First-principles data

Task: estimate the r²SCAN on HSE06 geometries result for a Te dopant on an As site complexed with a missing Ga atom (TeAs–VGa) in cubic GaAs (charge -1, spin 1/2, about Cs symmetry, nucleus: As with 4 Ga at 2.45 to 2.47 Å, 4.05 Å from the atom with the most spin) (remark: sensitive to the k-mesh; rough, as it's sensitive to the k-mesh).
Answer: C$_{Q}$(⁷⁵As) 7.87 MHz